Calculated properties

formula; case; method; remark; result
amorphous InGaO_x (In/Ga = 2/1); O atom (bonded to 4 In at 2.09 to 2.28 Å), no defects, quench #1; r2SCAN; "such values missed their lab check; a learned potential made the glass"; "¹⁷O quadrupolar coupling constant C_Q 1.97 MHz; electric field gradient asymmetry parameter 0.64"
amorphous InGaZnO4 (cooled at 270 K/ps); O atom (bonded to 2 In and 1 Ga at 1.84 to 2.20 Å), defect-free, quenched sample 2; r²SCAN with semicore states; "such values missed their lab check; a learned potential made the glass"; ¹⁷O quadrupolar coupling constant C_Q 5.34 MHz
a-InGaZnO (In:Ga:Zn = 1:1:2); "O atom (bonded to 1 Ga and 2 Zn; 2.68 Å from the defect) at an O vacancy holding one H (charge -1; as H on metal; the missing O was bonded to 1 In, 1 Ga and 2 Zn; nearest metals Zn at 2.0 Å, Ga at 2.0 Å, In at 2.1 Å, Zn at 2.3 Å and Zn at 3.4 Å)"; LAK on r²SCAN geometries; "such values missed their lab check; a learned potential made the glass; it may ionize in a larger cell; metals trap two of the electrons, and in HSE06 such forms are almost never as stable as charge +1"; ¹⁷O quadrupolar coupling constant C_Q 3.59 MHz
amorphous InZnO_x (In/Zn = 1/5); "O atom (bonded to 1 In and 3 Zn; 2.51 Å from the defect) at an O vacancy holding two H (charge +2; as one H on metal and a hydroxyl; the missing O was bonded to 1 In and 3 Zn; nearest metals Zn at 1.9 Å, Zn at 2.2 Å, In at 2.3 Å, Zn at 2.8 Å and Zn at 3.1 Å)"; r2SCAN; "such values missed their lab check; a learned potential made the glass; the sign means little, as η is near 1"; "¹⁷O quadrupolar coupling constant C_Q 2.63 MHz; electric field gradient asymmetry parameter 0.93"
amorphous In-Ga-Zn oxide (In:Ga:Zn = 3:2:1); O atom (bonded to 3 In at 2.10 to 2.15 Å), defect-free, quenched sample 2; LAK on r²SCAN geometries; "such values missed their lab check; a learned potential made the glass"; ¹⁷O quadrupolar coupling constant C_Q 4.16 MHz
a-InGaZnO (In:Ga:Zn = 3:1:2); "O atom (bonded to 1 In, 1 Ga and 1 Zn; 2.75 Å from the defect) at an O vacancy holding two H (charge 0; as two H on metals; the missing O was bonded to 2 In and 1 Ga; nearest metals Ga at 1.8 Å, In at 2.1 Å, In at 2.4 Å, Ga at 3.4 Å and Zn at 3.5 Å)"; HSE06 on r²SCAN geometries; "such values missed their lab check; a learned potential made the glass"; ¹⁷O quadrupolar coupling constant C_Q 5.05 MHz
amorphous InGaO_x (In/Ga = 3/1); "O atom (bonded to 2 In and 1 Ga; 2.92 Å from the defect) at an O vacancy holding one H (charge -1; as H on metal; the missing O was bonded to 3 In and 1 Ga; nearest metals Ga at 1.3 Å, In at 1.7 Å, In at 2.6 Å, In at 2.6 Å and In at 3.7 Å)"; r2SCAN; "such values missed their lab check; a learned potential made the glass; metals trap two of the electrons, and in HSE06 such forms are almost never as stable as charge +1"; "¹⁷O quadrupolar coupling constant C_Q 4.31 MHz; electric field gradient asymmetry parameter 0.69"
a-In₂O₃; "O atom (bonded to 3 In; to 4 In without the defect; 3.66 Å from the defect) at an O vacancy holding two H (charge +2; as one H on metal and a hydroxyl; the missing O was bonded to 4 In; nearest metals In at 2.1 Å, In at 2.5 Å, In at 2.8 Å, In at 2.9 Å and In at 3.5 Å)"; r2SCAN; "such values missed their lab check; a learned potential made the glass"; "¹⁷O quadrupolar coupling constant C_Q 2.27 MHz; electric field gradient asymmetry parameter 0.31"
a-InGaZnO (In:Ga:Zn = 1:3:2); "O atom (bonded to 1 In, 1 Ga and 1 Zn; 2.98 Å from the defect) at interstitial H (charge -1; as a hydroxyl; nearest metals Ga at 2.4 Å, Zn at 2.7 Å, Ga at 2.9 Å, In at 3.1 Å and In at 3.2 Å)"; r2SCAN; "such values missed their lab check; a learned potential made the glass; metals trap two of the electrons, and in HSE06 such forms are almost never as stable as charge +1; includes a lasting rearrangement of the glass"; "¹⁷O quadrupolar coupling constant C_Q 5.28 MHz; electric field gradient asymmetry parameter 0.46"
amorphous InZnO_x (In/Zn = 1/1); "O atom (bonded to 3 In and 1 Zn; to 3 In and 2 Zn without the defect; 3.13 Å from the defect) at an O vacancy (charge +2; the missing O was bonded to 4 In; nearest metals In at 2.1 Å, In at 2.3 Å, In at 2.6 Å, In at 2.7 Å and Zn at 3.0 Å)"; LAK on r²SCAN geometries; "such values missed their lab check; a learned potential made the glass; includes a lasting rearrangement of the glass"; ¹⁷O quadrupolar coupling constant C_Q 2.64 MHz
amorphous In-Ga-Zn oxide (In:Ga:Zn = 1:1:4); "O atom (bonded to 1 In and 3 Zn; 3.16 Å from the defect) at an O vacancy holding two H (charge +2; as one H on metal and a hydroxyl; the missing O was bonded to 1 Ga and 2 Zn; nearest metals Ga at 1.8 Å, Zn at 1.9 Å, Zn at 2.9 Å, Ga at 3.3 Å and Zn at 3.4 Å)"; HSE06 on r²SCAN geometries; "such values missed their lab check; a learned potential made the glass"; ¹⁷O quadrupolar coupling constant C_Q -2.95 MHz
amorphous In-Ga-Zn oxide (In:Ga:Zn = 10:1:1); "O atom (bonded to 3 In and 1 Ga; 3.76 Å from the defect) at an O vacancy holding two H (charge 0; as two H on metals; the missing O was bonded to 3 In and 1 Zn; nearest metals In at 2.1 Å, In at 2.2 Å, Zn at 2.3 Å, In at 3.1 Å and In at 3.2 Å)"; HSE06 on r²SCAN geometries; "such values missed their lab check; a learned potential made the glass"; ¹⁷O quadrupolar coupling constant C_Q -3.34 MHz
amorphous InZnO_x (In/Zn = 1/3); "O atom (neighbours Zn at 1.94 Å (which has 4 O), Zn at 1.97 Å (4 O), In at 2.29 Å (5 O), In at 2.47 Å (6 O); 1.57 Å from the defect) at an O vacancy holding one H (charge -1; as H on metal; the missing O was bonded to 2 In and 2 Zn; nearest metals Zn at 1.8 Å, In at 2.0 Å, In at 2.3 Å, Zn at 2.4 Å and Zn at 3.3 Å)"; HSE06 on r²SCAN geometries; "such values missed their lab check; a learned potential made the glass; it may ionize in a larger cell; metals trap two of the electrons, and in HSE06 such forms are almost never as stable as charge +1"; "¹⁷O quadrupolar coupling constant C_Q 1.87 MHz; electric field gradient asymmetry parameter 0.60"
a-InGaZnO (In:Ga:Zn = 4:1:1); O atom (bonded to 3 In and 1 Ga at 1.94 to 2.25 Å), no defects, quench #1; LAK on r²SCAN geometries; "such values missed their lab check; a learned potential made the glass"; ¹⁷O quadrupolar coupling constant C_Q 1.56 MHz
a-Ga₂O₃; "O atom (bonded to 3 Ga; 2.93 Å from the defect) at an O vacancy holding two H (charge +2; as one H on metal and a hydroxyl; the missing O was bonded to 3 Ga; nearest metals Ga at 1.8 Å, Ga at 1.9 Å, Ga at 2.4 Å, Ga at 3.1 Å and Ga at 3.5 Å)"; LAK on r²SCAN geometries; "such values missed their lab check; a learned potential made the glass"; ¹⁷O quadrupolar coupling constant C_Q 4.90 MHz
a-InGaZnO (In:Ga:Zn = 2:2:1); "O atom (bonded to 2 In and 1 Ga; 3.84 Å from the defect) at interstitial H (charge -1; as a hydroxyl; nearest metals Ga at 2.7 Å, Zn at 2.7 Å, In at 2.9 Å, In at 2.9 Å and In at 3.1 Å)"; HSE06 on r²SCAN geometries; "such values missed their lab check; a learned potential made the glass; metals trap two of the electrons, and in HSE06 such forms are almost never as stable as charge +1"; ¹⁷O quadrupolar coupling constant C_Q 5.32 MHz
amorphous In-Ga-Zn oxide (In:Ga:Zn = 4:2:3); "O atom (bonded to 2 In and 2 Zn; 2.91 Å from the defect) at an O vacancy (charge 0; the missing O was bonded to 1 In, 1 Ga and 1 Zn; nearest metals Ga at 1.6 Å, Zn at 1.7 Å, In at 2.3 Å, In at 3.0 Å and Zn at 3.1 Å)"; LAK on r²SCAN geometries; "such values missed their lab check; a learned potential made the glass"; ¹⁷O quadrupolar coupling constant C_Q 2.92 MHz
a-InGaZnO (In:Ga:Zn = 3:1:1); O atom (bonded to 2 In and 2 Zn at 2.08 to 2.13 Å), no defects, quench #4; HSE06 on r²SCAN geometries; "such values missed their lab check; a learned potential made the glass"; ¹⁷O quadrupolar coupling constant C_Q 4.45 MHz
amorphous InGaO_x (In/Ga = 1/5); "O atom (bonded to 1 In and 2 Ga; 2.65 Å from the defect) at interstitial H (charge -1; as a hydroxyl; nearest metals Ga at 2.5 Å, In at 2.6 Å, Ga at 2.7 Å, Ga at 3.0 Å and Ga at 3.1 Å)"; r2SCAN; "such values missed their lab check; a learned potential made the glass; metals trap two of the electrons, and in HSE06 such forms are almost never as stable as charge +1"; "¹⁷O quadrupolar coupling constant C_Q 5.97 MHz; electric field gradient asymmetry parameter 0.46"
amorphous InGaO_x (In/Ga = 1/1); "O atom (bonded to 3 Ga; 3.75 Å from the defect) at interstitial H (charge -1; as a hydroxyl; nearest metals Ga at 2.4 Å, Ga at 2.5 Å, Ga at 2.5 Å, Ga at 2.8 Å and In at 2.9 Å)"; LAK on r²SCAN geometries; "such values missed their lab check; a learned potential made the glass; it may ionize in a larger cell; metals trap two of the electrons, and in HSE06 such forms are almost never as stable as charge +1; includes a lasting rearrangement of the glass"; ¹⁷O quadrupolar coupling constant C_Q 4.31 MHz
amorphous InZnO_x (In/Zn = 5/1); "O atom (of a hydroxyl; neighbours In at 2.24 Å (which has 6 O), In at 2.27 Å (6 O), In at 2.33 Å (6 O); H at 1.007 Å; 1.01 Å from the defect) at interstitial H (charge +1; as a hydroxyl; nearest metals Zn at 2.2 Å, In at 2.5 Å, In at 2.5 Å, Zn at 2.7 Å and In at 2.8 Å)"; LAK on r²SCAN geometries; "such values missed their lab check; a learned potential made the glass; the sign means little, as η is near 1"; "¹⁷O quadrupolar coupling constant C_Q -4.54 MHz; electric field gradient asymmetry parameter 0.90"
a-InGaZnO (In:Ga:Zn = 2:1:1); "O atom (bonded to 2 In and 1 Ga; 3.05 Å from the defect) at an O vacancy holding one H (charge -1; as H on metal; the missing O was bonded to 3 In and 1 Zn; nearest metals Zn at 1.9 Å, In at 2.2 Å, In at 2.2 Å, In at 2.8 Å and Zn at 3.5 Å)"; r2SCAN; "such values missed their lab check; a learned potential made the glass; it may ionize in a larger cell; metals trap two of the electrons, and in HSE06 such forms are almost never as stable as charge +1"; "¹⁷O quadrupolar coupling constant C_Q 4.26 MHz; electric field gradient asymmetry parameter 0.31"
amorphous GaZnO_x (Ga/Zn = 1/1); "O atom (of a hydroxyl; neighbours Ga at 1.85 Å (which has 4 O), Ga at 1.88 Å (4 O); H at 1.028 Å; 1.03 Å from the defect) at interstitial H (charge +1; as a hydroxyl; nearest metals Ga at 2.4 Å, Ga at 2.5 Å, Ga at 2.5 Å, Zn at 2.6 Å and Zn at 2.7 Å)"; r2SCAN; "such values missed their lab check; a learned potential made the glass"; "¹⁷O quadrupolar coupling constant C_Q 6.49 MHz; electric field gradient asymmetry parameter 0.25"